orthorhombic Ag5Cl3Br2 (space group Immm) by DFT-PBEsol (remark: doubtful) -> hole mass (harmonic mean over directions) 0.584 m_e
trigonal Ge6S3Se2Te (space group P3m1), point defect Te_Se^{0} (site 1 of 2), 36-atom cell, from the pure elements by SevenNet-0 (machine-learned potential) (remark: doubtful: it relaxed to a cell whose proportions differ from the given one's by over 8%) -> formation energy 0.32 eV
rhombohedral AgNO3 (space group R3c), point defect Cd_Ag, 12.5% Cd by DFT (LDA) (remark: doubtful: the moment doesn't fit the electron count, so bands are partly filled on this k-mesh) -> net spin moment of the cell 0.703 μB, largest spin moment on one atom 0.044 μB
rhombohedral TaW3 (space group R-3m) by EAM (force field) (remark: without LO-TO splitting) -> highest zone-center phonon 226 cm-1